Ge1 Li1 S1 Se1 (P-1) was studied in HSE06, where its calculated band gap E_g equals 2.4 eV.
Within r2SCAN, Nb2Rh10PSe (P4/mmm) (no spin) is found to have a mass density of 10.70 g/cm³, an atomisation energy per atom of 5.80 eV/atom and a DOS(E_F) of 0.662 per eV per atom.